Sc2Ti3Co2 (C2/m) by r2SCAN meta-GGA => electrons per atom (filled shells, Sc 3d) 1.9, band centre from the Fermi level (filled shells, Sc 3d) -1.40 eV, electrons per atom (filled shells, Ti 3d) 2.9, band centre from the Fermi level (filled shells, Ti 3d) -1.64 eV, electrons per atom (filled shells, Co 3d) 7.9, band centre from the Fermi level (filled shells, Co 3d) -2.29 eV